Computed values

optB86b-vdW on r2SCAN geometries run on trimolybdenum silicide (Mo₃Si) [Pm3̄n], La_Si center, rich limits set by the pure elements or spontaneous vacancies, ignoring other compounds (remark: not checked against measurements) finished: dissolution energy of La from bulk La (Mo-rich) = 4.82 eV, dissolution energy of La from bulk La (Si-rich) = 6.05 eV
PBEsol on r2SCAN geometries run on niobium monocarbide (NbC) [Fm3̄m], Y_Nb center (remark: not checked against measurements; the ideal crystal is unstable in this method) finished: heat of solution of yttrium (references: bulk Y and bulk Nb) = 0.86 eV
DD-PBE0 on r2SCAN geometries run on an extra Rh atom in amorphous ZnSnO3, charge +3, Fermi level at mid-gap, mean over cells' lowest sites (remark: not checked against measurements; a learned potential made the glass) finished: solution energy with a gas-phase Rh atom as reference = -6.15 eV
r2SCAN run on Ti2N [P42/mnm], B trapped at a vacancy of Ti, B next to 1 N, including the vacancy's formation, B taken from α-rhombohedral B, removed Ti referred to the pure element (remark: not checked against measurements) finished: heat of solution without zero-point correction = 4.18 eV
r2SCAN+rVV10 on rescaled r2SCAN geometries run on RuO2 [P42/mnm], interstitial S, most stable site, S next to 3 O, host Ru displaced off the lattice sites, S taken from H2S with release of H2 (remark: not checked against measurements; run without spin, though r2SCAN would give the crystal moments) finished: heat of solution without zero-point correction = 3.57 eV, dissolution energy with r2SCAN zero-point correction = 3.55 eV
r2SCAN run on palladium silicide (Pd₂Si) [P6̄2m], Al_Si center, the lowest of the inequivalent sites, rich limits set by the pure elements or spontaneous vacancies, ignoring other compounds (remark: not checked against measurements) finished: dissolution energy of Al from bulk Al (Pd-rich) = -2.54 eV, dissolution energy of Al from bulk Al (Si-rich) = -0.47 eV
PBEsol on r2SCAN geometries run on Ta₂AlC [P6₃/mmc], Ni_Al center (remark: not checked against measurements) finished: heat of solution of nickel (references: bulk Ni and bulk Al) = 0.89 eV
RPBE on r2SCAN geometries run on ZrB2 [P6/mmm], Zn on B's site, rich limits set by the pure elements or spontaneous vacancies, ignoring other compounds (remark: not checked against measurements; may not be converged with the cell's size) finished: dissolution energy of Zn from bulk Zn (Zr-rich) = 1.47 eV, dissolution energy of Zn from bulk Zn (B-rich) = 2.97 eV